Computed values

P-3m1 Li2CeN2(0001) on R-3 CrGeTe3(0001)
functional: r2SCAN+rVV10
work of interfacial separation: 0.49 J/m2
closest atomic contact across the interface: 2.81 Å
interface dipole Δ: -2.25 eV

Al(100) (Fm-3m) on a W(100) (Im-3m) substrate
functional: r2SCAN+rVV10
work of interfacial separation: 4.85 J/m2
closest atomic contact across the interface: 2.64 Å
Φ(Al) − Φ(W): -0.05 eV

Na2S(111) (Fm-3m) on a PbPo(111) (Fm-3m) substrate
functional: r2SCAN+rVV10
work of interfacial separation: 0.39 J/m2
closest atomic contact across the interface: 3.22 Å
interface dipole Δ: -1.01 eV

CoAl(110) on TaN-ended TaN(0001) (ε-TaN structure)
functional: r2SCAN+rVV10
work of separation (WoS): 2.68 J/m2
work of adhesion (limited to the metal's work of cohesion): 2.68 J/m2
equilibrium wetting angle θeq: 90 deg
interfacial separation: 1.81 Å

C2/m TaSb2(20-1) on Fm-3m BaTe(100)
functional: r2SCAN+rVV10
remark: this method failed a lab check: work of separation
work of interfacial separation: 0.46 J/m2

AgInS2(110) (I-42d) on a MgSiAs2(110) (I-42d) substrate
functional: r2SCAN+rVV10
work of separation (WoS): 1.52 J/m2
minimum atom–atom separation across the interface: 2.19 Å
interface dipole Δ: 0.29 eV

K3Bi(10-10) (P6_3/mmc) on a Te(10-10) (P3_121) substrate
functional: r2SCAN+rVV10
work of interfacial separation: 0.68 J/m2
closest atomic contact across the interface: 2.86 Å
interface dipole Δ: -2.10 eV

Co2MnAl(110) (Fm-3m) on a BP(110) (F-43m) substrate
functional: r2SCAN+rVV10
remark: this method failed a lab check: work of separation
work of interfacial separation: 3.19 J/m2

HfN(100) (Fm-3m) on a Lu2O3(100) (Ia-3) substrate
functional: r2SCAN+rVV10
remark: this method failed a lab check: work of separation
work of interfacial separation: 1.50 J/m2

PdSe2(001) (Pbca) on a Xe(110) (Fm-3m) substrate
functional: r2SCAN+rVV10
work of interfacial separation: 0.13 J/m2
closest atomic contact across the interface: 3.83 Å
interface dipole Δ: 0.12 eV

Ca3Cu2O4Br2 bilayer
functional: r2SCAN+rVV10
interlayer separation energy: 0.292 J/m2
shear-mode force constant per unit area: 24.4 GPa/nm
interlayer gap d_gap (nucleus to nucleus): 2.720 Å

ZrIr3(110) (Pm-3m) on a GdScO3(100) (Pnma) substrate
functional: r2SCAN+rVV10
remark: this method failed a lab check: work of separation
work of interfacial separation: 2.20 J/m2